| Crystal | Space group | System | Method | Result |
|---|---|---|---|---|
| Li9N2Br3 | R-3c, no. 167 | - | r2SCAN | enthalpy of formation -0.86 eV/atom |
| LaDyO2Cl2 | Pmma, no. 51 | - | r²SCAN+rVV10 | depth of the in-gap state of the self-trapped hole 2.25 eV; self-trapped hole (STH) binding energy 0.70 eV; hole hopping activation energy E_a 0.28 eV |
| Co2Ru | Cmcm | - | r2SCAN | net magnetic moment μ 0.00 μB/atom |
| MoIrPt7 | Fmm2, no. 42 | (011) slab | LDA | E_surf 2.63 J/m² |